Computed values

r2SCAN predicts that a Zn atom (neighbours O at 1.93, 1.99, 2.03 and 2.05 Å; nearest metal Zn at 2.79 Å; 2.67 Å from the defect) at an O vacancy holding one H (charge 0; as H on metal; the missing O was bonded to 1 Ga and 2 Zn; nearest metals Zn at 1.8 Å, Zn at 2.1 Å, Zn at 2.7 Å, Ga at 2.7 Å and Zn at 2.8 Å) in amorphous gallium-zinc oxide (1:5 Ga:Zn) (remark: not checked against measurements; a learned potential made the glass; the isotropic part lacks core polarization; this form is never the stable one in HSE06) has an isotropic ⁶⁷Zn hyperfine coupling constant of 15.7 MHz, a ⁶⁷Zn hyperfine coupling Axx (smallest-magnitude principal value) of 14.5 MHz, a ⁶⁷Zn HFC tensor principal value of intermediate magnitude of 15.8 MHz and a principal value of A(⁶⁷Zn) with the largest magnitude of 16.8 MHz. HSE06 on r2SCAN geometries gives a Zn atom (neighbours O at 1.90, 2.03 and 2.20 Å; H at 1.68 Å; nearest metal Zn at 2.68 Å; 1.68 Å from the defect) at an O vacancy holding one H (charge 0; as H on metal; the missing O was bonded to 2 In and 1 Zn; nearest metals In at 2.1 Å, Zn at 2.2 Å, In at 2.4 Å, Ga at 3.1 Å and Ga at 3.8 Å) in low-density amorphous InGaZnO4 (4.75 g/cm³) (remark: not checked against measurements; a learned potential made the glass; it may ionize in a larger cell; the isotropic part lacks core polarization; this form is never the stable one in HSE06) an isotropic ⁶⁷Zn hyperfine coupling constant of 25.6 MHz, a ⁶⁷Zn hyperfine coupling Axx (smallest-magnitude principal value) of 24.0 MHz, a ⁶⁷Zn HFC tensor principal value of intermediate magnitude of 24.9 MHz and a principal value of A(⁶⁷Zn) with the largest magnitude of 28.0 MHz. LAK on r2SCAN geometries predicts that a Zn atom (neighbours O at 1.88, 2.12 and 2.12 Å; H at 1.57 Å; nearest metal In at 2.83 Å; 1.57 Å from the defect) at an O vacancy holding one H (charge 0; as H on metal; the missing O was bonded to 3 In and 1 Zn; nearest metals In at 1.9 Å, In at 2.4 Å, Zn at 2.5 Å, In at 2.6 Å and Zn at 3.6 Å) in amorphous 4:2:3 indium-gallium-zinc oxide (remark: not checked against measurements; a learned potential made the glass; it may ionize in a larger cell; the isotropic part lacks core polarization; this form is never the stable one in HSE06) has an isotropic ⁶⁷Zn hyperfine coupling constant of 52.1 MHz, a ⁶⁷Zn hyperfine coupling Axx (smallest-magnitude principal value) of 48.9 MHz, a ⁶⁷Zn HFC tensor principal value of intermediate magnitude of 50.4 MHz and a principal value of A(⁶⁷Zn) with the largest magnitude of 56.8 MHz. LAK on r2SCAN geometries gives a Zn atom (neighbours O at 1.90 and 1.99 Å; H at 1.69 Å; nearest metal In at 2.77 Å; 1.69 Å from the defect) at an O vacancy holding one H (charge 0; as H on metal; the missing O was bonded to 2 In and 1 Zn; nearest metals Zn at 1.8 Å, In at 2.2 Å, In at 2.3 Å, Zn at 2.9 Å and Ga at 3.5 Å) in amorphous 2:1:2 indium-gallium-zinc oxide (remark: not checked against measurements; a learned potential made the glass; it may ionize in a larger cell; the isotropic part lacks core polarization; this form is never the stable one in HSE06) an isotropic ⁶⁷Zn hyperfine coupling constant of 244 MHz, a ⁶⁷Zn hyperfine coupling Axx (smallest-magnitude principal value) of 231 MHz, a ⁶⁷Zn HFC tensor principal value of intermediate magnitude of 233 MHz and a principal value of A(⁶⁷Zn) with the largest magnitude of 268 MHz. LAK on r2SCAN geometries gives a Zn atom (neighbours O at 1.94, 2.02, 2.18 and 2.22 Å; nearest metal Zn at 2.78 Å; 3.61 Å from the defect) at an O vacancy holding one H (charge 0; as H on metal; the missing O was bonded to 1 Ga and 3 Zn; nearest metals Zn at 1.7 Å, Zn at 2.0 Å, Ga at 2.2 Å, Zn at 2.7 Å and Zn at 3.0 Å) in amorphous gallium-zinc oxide (1:1 Ga:Zn) (remark: not checked against measurements; a learned potential made the glass; it may ionize in a larger cell; the isotropic part lacks core polarization; this form is never the stable one in HSE06) an isotropic ⁶⁷Zn hyperfine coupling constant of 300 MHz, a ⁶⁷Zn hyperfine coupling Axx (smallest-magnitude principal value) of 290 MHz, a ⁶⁷Zn HFC tensor principal value of intermediate magnitude of 293 MHz and a principal value of A(⁶⁷Zn) with the largest magnitude of 316 MHz. HSE06 on r2SCAN geometries predicts that a Zn atom (neighbours O at 1.91, 1.92 and 1.99 Å; nearest metal Zn at 2.74 Å; 2.15 Å from the defect) with the most spin in its sphere at an O vacancy with one H 4.3 Å away (charge 0; as H on metal; the missing O was bonded to 2 In and 2 Zn; the metals nearest to the vacant site are Zn at 1.9 Å, In at 2.1 Å, Zn at 2.2 Å, Zn at 2.6 Å and Zn at 3.2 Å) in amorphous 1:1:2 indium-gallium-zinc oxide (remark: not checked against measurements; a learned potential made the glass; it may ionize in a larger cell; the isotropic part lacks core polarization; this form is never the stable one in HSE06) has an isotropic ⁶⁷Zn hyperfine coupling constant of 181 MHz, a ⁶⁷Zn hyperfine coupling Axx (smallest-magnitude principal value) of 173 MHz, a ⁶⁷Zn HFC tensor principal value of intermediate magnitude of 175 MHz and a principal value of A(⁶⁷Zn) with the largest magnitude of 195 MHz. HSE06 on r2SCAN geometries gives a Zn atom (neighbours O at 1.89, 1.93, 2.10 and 2.12 Å; nearest metal Zn at 2.89 Å; 2.23 Å from the defect) at an O vacancy holding one H (charge 0; as H on metal; the missing O was bonded to 1 In and 2 Zn; nearest metals Zn at 1.9 Å, In at 2.2 Å, Zn at 2.2 Å, In at 2.8 Å and Zn at 3.1 Å) in amorphous In-Ga-Zn oxide (In:Ga:Zn = 2:1:3) (remark: not checked against measurements; a learned potential made the glass; it may ionize in a larger cell; the isotropic part lacks core polarization; this form is never the stable one in HSE06) an isotropic ⁶⁷Zn hyperfine coupling constant of 22.9 MHz, a ⁶⁷Zn hyperfine coupling Axx (smallest-magnitude principal value) of 15.8 MHz, a ⁶⁷Zn HFC tensor principal value of intermediate magnitude of 20.7 MHz and a principal value of A(⁶⁷Zn) with the largest magnitude of 32.1 MHz. HSE06 on r2SCAN geometries gives a Zn atom (neighbours O at 2.01, 2.05 and 2.13 Å; H at 1.64 Å; nearest metal Zn at 2.79 Å; 1.64 Å from the defect) at an O vacancy with one H 2.3 Å away (charge 0; as H on metal; the missing O was bonded to 1 In and 3 Zn; the metals nearest to the vacant site are Zn at 1.7 Å, Zn at 1.8 Å, Zn at 1.8 Å, In at 2.3 Å and Ga at 3.6 Å) in amorphous In-Ga-Zn oxide (In:Ga:Zn = 1:1:4) (remark: not checked against measurements; a learned potential made the glass; it may ionize in a larger cell; the isotropic part lacks core polarization; this form is never the stable one in HSE06) an isotropic ⁶⁷Zn hyperfine coupling constant of -18.8 MHz, a ⁶⁷Zn hyperfine coupling Axx (smallest-magnitude principal value) of -12.6 MHz, a ⁶⁷Zn HFC tensor principal value of intermediate magnitude of -19.8 MHz and a principal value of A(⁶⁷Zn) with the largest magnitude of -23.9 MHz.